Calculated properties

1. FeRu<sub>4</sub>Zn<sub>2</sub>Ge (P4/mmm): HSE06 calculated bandgap energy 0.00 eV
2. Sc2IrPt3Ge4 (P-4m2): r2SCAN mean interband ε″ (800–2500 nm) 24